DFT results

Calculations on Ti8BiLa7Sb8O48 [P312, no. 149] with HSE06 yield a volume of 13 Å³ per atom.